* copper gallium sulfide (101) with a Nb₂Se(100) overlayer: r²SCAN+rVV10 d_min (film–substrate) 2.39 Å, potential step due to the interface dipole -0.932 eV